Simulation summary

Calculations on Zn_Sc^{0} in Zn9Sc2Ca (space group C2/m, no. 12) (vs. pure elements, 36 atoms/cell) with LDA (remark: doubtful: it includes the strain energy of another functional's geometry) yield a defect formation enthalpy ΔHf of 1.5 eV.

Calculations on Mo_W (next to 6 S) in W3NbS6Se2 (space group Imm2, no. 44) (on 1 of 6 sublattice sites) with HSE06+D3(BJ) yield a density of states N(E) averaged over approximately EF ± 0.4 eV of 0.192 states/eV per atom.

Calculations on a (001) slab of In6YLa5 (space group Immm, no. 71) (8.2 Å slab) with WC yield a density of states N(E) averaged over approximately EF ± 0.2 eV of 1.209 states/eV per atom.

Calculations on SrCuMnSe3 (space group P21/m) with r2SCAN yield a density of states N(E) averaged over approximately EF ± 0.4 eV of 0.451 states/eV per atom, a spin polarisation in the vicinity of the Fermi level of 75.53 % and a largest on-site spin moment of 4.160 μ_B.

Calculations on V_Ga^{0} in GaPtRh6 (space group C2/m, no. 12) (supercell of 32 atoms) with r²SCAN+D3(BJ)-ATM yield a density of states N(E) averaged over approximately EF ± 0.4 eV of 1.181 states/eV per atom.

With PET-MAD-S 1.6 (machine-learned potential), we obtain for ordered Ga2Se0.5S1.5Te (space group Cm, no. 8) an atomic volume of 27 Å3/atom.

With LDA, we obtain for Sn2CdO2Br2 (space group C2/m, no. 12) an E_form of -1.3 eV atom⁻¹.

Calculations on AlZrHf (space group P63/mmc, no. 194) with r²SCAN-L yield an atomic volume of 20 Å3/atom.

Calculations on Se_Te (site 1 of 5) in HgPb7Te8 (space group Pmmm, no. 47) (on 1 of 16 sublattice sites) with HSE06 yield a calculated maximum gap around the Fermi energy of 0.426 eV and a calculated energy gap between occupied and unoccupied states of 0.426 eV.

With PET-OMAD-S (machine-learned potential), we obtain for ordered Hf0.25Zr0.75SeH2 (space group R3m, no. 160) an atomic volume of 12 Å3/atom.

With HSE06+D3(BJ), we obtain for ordered InAl0.5Ga0.5O3 (space group Cm, no. 8) an optical absorption threshold at 10 per micron of 4.947 eV, a power reflection coefficient at 589 nm of 8.703 %, a real part of the complex refractive index at 589 nm of 1.837, an extinction coefficient κ (λ = 589 nm) of 0.000, a real part of the complex refractive index at 193 nm of 2.009 and an extinction coefficient κ (λ = 193 nm) of 0.344.

With r2SCAN, we obtain for ZrHf4CN4 (space group I4mm, no. 107) a lattice constant a of 3.222 Å and a c-axis lattice parameter of 22.86 Å.

Calculations on Sn4VSe10 (space group C2/m, no. 12) with HSE03 yield a largest on-site spin moment of 1.868 μ_B.

With r2SCAN, we obtain for Cd_Hg (next to 1 S and 3 Se) in Hg3SSe2 (space group Cm, no. 8) (on 1 of 18 sublattice sites) a substitutional energy of -1.0 eV.

With EAM (force field), we obtain for Al3AgNi2 (space group P3m1, no. 156) (remark: doubtful: it relaxed to a cell whose proportions differ from the given one's by over 8%) a lowest optical phonon frequency at Γ (imaginary shown as negative) of 50.11 cm-1.

With SCAN+rVV10, we obtain for Al5GaN6 (space group Amm2, no. 38) a calculated maximum gap around the Fermi energy of 3.326 eV and a calculated energy gap between occupied and unoccupied states of 3.326 eV.

With r²SCAN+D3(BJ)-ATM, we obtain for Si_Sn in Sn2Mg2GeO8 (space group C2/m, no. 12) (on 1 of 4 sublattice sites) a calculated maximum gap around the Fermi energy of 3.326 eV and a calculated energy gap between occupied and unoccupied states of 3.326 eV.

With PBEsol, we obtain for In4GeSb2Se (space group Fmm2, no. 42) an atomic volume of 32 Å3/atom.

Calculations on TiRhZn (space group Cmcm) with rMS-RPBEl (remark: doubtful: it includes the strain energy of another functional's geometry) yield an E_form of -0.6 eV atom⁻¹.

With PBEsol, we obtain for the (010) surface of RuB (space group Immm) (9.8 Å film) a surface energy per unit area of 3.4 J m⁻².

With r2SCAN, we obtain for a (11-20) slab of IrKS2 (space group R3m, no. 160) (9.2 Å slab) a surface energy per unit area of 0.9 J m⁻².

As measured, PbSe (Fm-3m) has a band gap of 0.27 eV (cubic, 300 K). With DSH, we obtain for rocksalt PbSe (space group Fm-3m, no. 225) a calculated maximum gap around the Fermi energy of 0.638 eV and a calculated energy gap between occupied and unoccupied states of 0.638 eV.

Calculations on Sb substituting for Te (site 6 of 7) in Mg2Cd5Te7 (space group R3m) (1 in 21) with HSE06 (remark: doubtful) yield a calculated maximum gap around the Fermi energy of 1.474 eV, a total spin moment per cell of 0.000 μ_B and a largest on-site spin moment of 0.000 μ_B.

With r2SCAN, we obtain for a (100) slab of InLi2SbSe4 (space group I-4m2, no. 119) (8.4 Å slab) an ionisation energy of 4.8 eV.

With r2SCAN, we obtain for a neutral Zn vacancy (site 5 of 6) in CdZn3S3Se (space group P3m1) (48-atom cell) (remark: doubtful: the moment doesn't fit the electron count, so bands are partly filled on this k-mesh) a total spin moment per cell of 0.998 μ_B and a largest on-site spin moment of 0.296 μ_B.

Calculations on Cd_Pd in PdCoV2 (space group P4/mmm, no. 123) (on 1 of 8 sublattice sites) with PBEsol yield a density of states N(E) averaged over approximately EF ± 0.4 eV of 1.065 states/eV per atom.

With MACE-MPA-0 (machine-learned potential), we obtain for Y2CuGa (space group P4/mmm) a Hill shear modulus of 37.58 GPa, a Young's modulus (Voigt–Reuss–Hill average) of 95.93 GPa, a second-order elastic constant C11 of 111.6 GPa, a second-order elastic constant C12 of 51.19 GPa, a second-order elastic constant C13 of 52.66 GPa and a second-order elastic constant C33 of 107.6 GPa.

Calculations on Na_Zn in rocksalt ZnO (space group Fm-3m, no. 225) (on 1 of 27 sublattice sites) with LDA (remark: doubtful) yield a total spin moment per cell of 0.000 μ_B and a largest on-site spin moment of 0.000 μ_B.

Calculations on a (11-20) slab of SnInTi4C2 (space group P-6m2, no. 187) (7.8 Å slab) with LDA (remark: doubtful: it includes the strain energy of another functional's geometry) yield a surface energy per unit area of 2.5 J m⁻².

With r2SCAN, we obtain for Sb_As in Sr5Si2As (space group Fmmm, no. 69) (on 1 of 4 sublattice sites) a density of states N(E) averaged over approximately EF ± 0.4 eV of 0.302 states/eV per atom.

With PBEsol, we obtain for a (110) slab of Na2KSb (space group Fm-3m, no. 225) (8.2 Å slab) a mean nearest-neighbour distance of 3.206 Å, a slab thickness between the outermost nuclei of 5.762 Å and a shortest interatomic distance of 3.105 Å.

With HSE06, we obtain for a (111) slab of ReRb2I6 (space group Fm-3m, no. 225) (19.4 Å slab) (remark: not the ground state) a mean nearest-neighbour distance of 3.006 Å, a slab thickness between the outermost nuclei of 16.53 Å and a shortest interatomic distance of 2.719 Å.